m-hafnium oxide, complex of Zr replacing Hf and Si replacing Hf / HSE06 / binding energy (positive if they attract) (Si_Hf(+1) + Zr_Hf(0) → Si_Hf–Zr_Hf(+1)): 0.03 eV / binding energy (positive if they attract) (Si_Hf(0) + Zr_Hf(0) → Si_Hf–Zr_Hf(0)): 0.02 eV / binding energy (positive if they attract) (Si_Hf(-1) + Zr_Hf(0) → Si_Hf–Zr_Hf(-1)): 0.01 eV
Si (silicon), complex of a Ge substitutional and an Al substitutional / r2SCAN / binding energy (positive if they attract) (Al_Si(-1) + Ge_Si(0) → Al_Si–Ge_Si(-1)): 0.07 eV